Computed values

| Compound | Case | Method | Remark | Result |
|---|---|---|---|---|
| Ru(0001) (clean surface) | ordered monolayer of the sulfonic acid C4H10O3S (R-SO3H → RSO3* + ½ H2, R = butyl), surface density 3.97 molecules per nm², 1 in each cell | optB88-vdW on rev-vdW-DF2 geometries | not checked against measurements; noisy by about 0.05 eV | work function Φ of the uncoated substrate 5.32 eV |
| otherwise H-terminated Si(001)-(2×1) with rebonded SB steps | reaction AsH3(g) → AsH2* + H* (dissociative adsorption) at the two atoms of the upper terrace's last dimer (bare Si and bare Si), slab model with a 4.73 nm² lateral cell | HSE06-D3(BJ)//r2SCAN+rVV10 with a ωB97M-V cluster correction | not checked against measurements | E_ads of the unreacted molecule (negative = bound) -0.73 eV; energy of the product relative to the separated reactants -2.61 eV |
| F₂ adsorbed on Si-CH₃-terminated a-SiO₂ (4.1 Si-CH₃ nm⁻²) | adsorbed without dissociation, 0.69/nm² | RPBE-D3//r2SCAN+rVV10 | not checked against measurements; one small patch, and a learned potential made the glass; at best metastable, as a reacted form is lower in r2SCAN+rVV10 | E_slab+ads − E_slab − E_ads,free -0.12 eV |
| low-density a-InGaZnO₄ (ρ = 5.24 g/cm³) | O atom (bonded to 2 In, 1 Ga and 1 Zn; 2.79 Å from the defect) at interstitial H (charge -1; as a hydroxyl; nearest metals In at 2.5 Å, In at 2.7 Å, Zn at 2.8 Å, In at 2.8 Å and In at 3.1 Å) | LAK on r2SCAN geometries | such values missed their lab check; a learned potential made the glass; metals trap two of the electrons, and in HSE06 such forms are almost never as stable as charge +1; includes a lasting rearrangement of the glass | ¹⁷O QCC (C_Q) 2.67 MHz |